DFT results

With r2SCAN+D3(BJ)-ATM, we obtain for ordered RuAl1.75In1.25 (space group Cm) a mixing energy relative to RuIn3 and RuAl3 in the P42/mnm structure of 41.99 meV atom⁻¹.
Calculations on ordered RuAl2.25In0.75 (space group P2/m) with DFT (PBEsol) (remark: doubtful: the cell and its end members may not have kept one structure) yield a mixing energy relative to RuIn3 and RuAl3 in the P42/mnm structure of 25.96 meV atom⁻¹.